When a Si dangling bond (backed by two Si and one O) near the interface of Al2O3 on Si(001) (0.6 Å into the Si from interface 2, the lower (001) face of Si against Al2O3) is calculated with r2SCAN (remark: one site in one model; the same calculation in HSE06 failed its lab check), the transition level above valence band of Si (+1/0) is 0.00 eV and the transition level above valence band of Si (0/-1) is 0.28 eV.
We ran PBEsol on diffusion of the Ni self-interstitial in bulk NiAl (remark: the same calculation in r2SCAN missed its lab check) and found that its migration barrier is 0.20 eV.